Simulation summary

InScZnO4 in R3m, +2% uniaxial strain along [11-20]; LDA; atomic volume 12.3 Å³/atom
monoclinic VP₂O₇ in P2₁/c, no. 14; PBEsol; net spin moment 0.10 Bohr magnetons per atom
hexagonal Ba₂Ag₂PBi in P-6m2, no. 187; SevenNet-0 (machine-learned potential); enthalpy of formation -0.70 eV atom⁻¹
monoclinic Li₂GeS₃ in Cc, no. 9; PET-OMAD-S+D3(BJ) (machine-learned potential); atomic volume 19.0 Å³/atom
KNbO2S in P4mm, +1.5% biaxial strain in the (001) plane; PBE (remark: without LO-TO splitting); top zone-centre optical mode 468 cm^-1
cubic Li₃SrInTe₄ in P-43m, no. 215; PBE (remark: without LO-TO splitting); top zone-centre optical mode 333 cm^-1
monoclinic TiSiO₄ in P2, no. 3, under biaxial strain of +3% in the (100) plane; PBEsol; distance from oxygen to the furthest atom in its first coordination sphere 1.816 Å; strain perpendicular to the (100) plane -0.491 %
monoclinic RuPtNi₂Ge₄ in Pm, no. 6, +2.4% biaxial (001) strain at constant perpendicular cell length; PBEsol; ⟨dNN⟩ 2.432 Å; smallest first-neighbour distance of nickel 2.414 Å; distance from nickel to the furthest atom in its first coordination sphere 3.028 Å
orthorhombic Al₂PAs in Pmn2₁, no. 31, +1.6% biaxial (001) strain at constant perpendicular cell length; GFN1-xTB (tight binding); strain energy per atom 5.454 meV per atom; ⟨σ∥⟩ (tension positive) 2.456 GPa
trigonal Tl₃As₅O₉ in P31m, no. 157; SevenNet-l3i5 (machine-learned potential); isotropic shear modulus μ (Hill approximation) 2.51 GPa; E_Hill 6.23 GPa; elastic stiffness coefficient c11 5.50 GPa; elastic stiffness coefficient c12 0.62 GPa; elastic stiffness coefficient c13 3.10 GPa; elastic stiffness coefficient c33 19.75 GPa
LuInN2 in P3m1; PET-OMAD-S (machine-learned potential); enthalpy of formation -0.72 eV atom⁻¹
hexagonal TiMoSe₂Te₂ in P-6m2, no. 187, +1.6% biaxial (0001) strain at constant perpendicular cell length; PBE+D3(BJ); electronic density of states near the Fermi level (within about 0.2 eV) 0.417 states/eV per atom; strain energy per atom 3.954 meV per atom; ⟨σ∥⟩ (tension positive) 2.113 GPa